Calculated properties

With RPBE, we obtain for the (023) facet of Pd₅Ge (#12) a surface energy σ of 1.03 J m⁻². With an optimally tuned hybrid (PBE-based), we obtain for InNbO₃ (#12) an optimally tuned short-range exact-exchange fraction of 47.0 % and a WF spread Ω for the orbital used to tune the hybrid of 2.57 Å². Calculations on the (111) surface of SrNbO3 (Pnma) with r2SCAN meta-GGA yield a surface energy σ of 1.50 J m⁻². Calculations on NdMnIrSi2 (I-4m2) with r2SCAN meta-GGA yield a G-modulus of 91 GPa and an elastic modulus of 224 GPa. With r2SCAN meta-GGA, we obtain for ScAl₇Ta₁₆O₄₈ (#69) a G-modulus of 124 GPa and an elastic modulus of 321 GPa. With r²SCAN, with faces that PET-OMat relaxed and DFT didn't, we obtain for Li₃Rh₂Ga₃ (#160) a nanoparticle formation energy at a size of 5 nm, from slabs relaxed only with a machine-learned interatomic potential of -0.469 eV per atom. With r²SCANh, we obtain for Mg4Ga8Sn4AsN15 (Cm) a calculated band gap with SOC of 1.22 eV, a crystal density of 5.63 g/cc and an energy above the lowest-energy combination of other phases of 130 meV per atom. With r²SCAN+rVV10, we obtain for ordered Mg₀.₂₅Hg₀.₂₅Zn₀.₅Se (#82) an ionisation energy of a hydrogen-like donor of 15.5 meV, an aB* of a hydrogen-like donor of 42.9 Å and an ε_static (point-charge screening) of 10.8. With r2SCAN meta-GGA, we obtain for NbO(PO4) (P4/n) a net spin moment of 0.00 μ_B/atom. With r²SCAN+rVV10, we obtain for NaCl-type PaAs a G-modulus of 64 GPa and an elastic modulus of 165 GPa. Calculations on Nb14S5 (Pnma) with DFT (PBEsol) yield an E_f of -0.66 eV per atom. Calculations on the (110) surface of MgV47N24 (Cm) with r2SCAN meta-GGA yield a surface energy σ of 2.87 J m⁻².